Simulation summary

Calculations on random vacancies on the Co sublattice of CoSi in P2_13, no. 198 (3.1 per 100 lattice sites, or 6% of the Co sites) with GGA-PBEsol yield a typical nearest-neighbour Co–Co separation of 2.68 Å, a typical distance d(Co–Si) to the closest Si atom of 2.29 Å and a typical nearest-neighbour Si–Si separation of 2.69 Å. Calculations on CoSi2 (amorphous) (melt-quenched) with GGA-PBEsol (remark: not fully relaxed; a learned potential made the glass) yield a typical distance from each Co atom to its closest Co neighbor of 2.59 Å, a typical interatomic distance from cobalt to the closest silicon of 2.23 Å and a typical distance from each Si atom to its closest Si neighbor of 2.44 Å. With GGA-PBEsol, we obtain for random vacancies on the Co sublattice of CoAl in Pm-3m, no. 221 (11.8 per 100 lattice sites, or 24% of the Co sites) a typical nearest-neighbour Co–Co separation of 2.75 Å, a typical distance d(Co–Al) to the closest Al atom of 2.40 Å and a typical nearest-neighbour Al–Al separation of 2.74 Å.